Within r²SCAN+D3(BJ), Zr$_{2}$TiHfSe$_{2}$Te$_{6}$ [P1, #1] is found to have a density of states within about 0.4 eV of the Fermi energy of 0.271 states/eV per atom and an enthalpy of mixing ΔH$_{mix}$ from the Cm end members HfZrSeTe$_{3}$ and TiZrSeTe$_{3}$ of 3.329 meV per atom.

Within WC, a neutral Cu-site vacancy in Ga$_{2}$CuV [P4/mmm, #123] (calculated in a cell of 32 atoms) is found to have a density of states within about 0.4 eV of the Fermi energy of 0.445 states/eV per atom.

A substitutional Zn impurity at the Pd site in PdRh$_{2}$Nb [P4/mmm, #123] (1 in every 8 substituted) was studied in PBEsol, where its density of states within about 0.4 eV of the Fermi energy equals 0.579 states/eV per atom.

Within PBEsol, Ta$_{2}$VHfGe$_{2}$ [I4mm, #107] is found to have a density of states within about 0.4 eV of the Fermi energy of 0.625 states/eV per atom, a Hill-averaged shear modulus G$_{H}$ of 38.21 GPa, a polycrystalline Young's modulus (Hill) of 106.6 GPa, a second-order elastic constant C$_{11}$ of 198.0 GPa, a second-order elastic constant C$_{12}$ of 193.9 GPa and a second-order elastic constant C$_{13}$ of 101.6 GPa.

Within GAM, a neutral W-on-Mo antisite defect (site 2 of 3) in Mo$_{3}$W$_{2}$Ta$_{2}$P$_{7}$ [P3m1, #156] (calculated in a cell of 56 atoms) (remark: doubtful) is found to have a density of states within about 0.4 eV of the Fermi energy of 0.377 states/eV per atom.

PdTiGe [P31m, #157] was studied in TASK, where its density of states within about 0.4 eV of the Fermi energy equals 0.515 states/eV per atom.

A substitutional Ga impurity at the Zn site in Zn$_{2}$Au$_{2}$Ba$_{3}$P$_{4}$ [P$\bar{3}$m1, #164] (1 in every 8 substituted) was studied in optPBE-vdW, where its density of states within about 0.4 eV of the Fermi energy equals 0.229 states/eV per atom.

SnInAg$_{4}$Sb$_{2}$ [Pmm2, #25] was studied in PBEsol, where its density of states within about 0.4 eV of the Fermi energy equals 0.385 states/eV per atom.

Within r²SCAN+SOC, Lu$_{2}$MgB$_{6}$ [P6/mmm, #191] is found to have a density of states within about 0.4 eV of the Fermi energy of 0.226 states/eV per atom.

Within HISS, La2NiCu3Si4 [P-4m2] is found to have a density of states within about 0.4 eV of the Fermi energy of 0.260 states/eV per atom.

Within PBEsol+D3(BJ), Se [Pm$\bar{3}$m, #221] is found to have a density of states within about 0.4 eV of the Fermi energy of 0.525 states/eV per atom.

Co substituting for Ni (site 1 of 5) in Ni12AgSn3 [P4/mmm] (4.17% Co) was studied in PBEsol, where its density of states within about 0.4 eV of the Fermi energy equals 1.072 states/eV per atom, its spin polarisation in the vicinity of the Fermi level equals -25.07 %, its cell spin magnetic moment equals 5.418 Bohr magnetons and its maximum spin magnetic moment on a single atom equals 1.797 Bohr magnetons.